Computed values

Task: estimate the PET-MAD-S 1.6 (machine-learned potential) result for cubic MgPdTe in F-43m.
Answer: lowest zone-centre optic mode frequency (negative when imaginary) 124.8 cm-1

Q: What does PBEsol give for Hf3Rh6Zn2Ga in Immm?
A: The lowest zone-centre optic mode frequency (negative when imaginary) is 85.58 cm-1.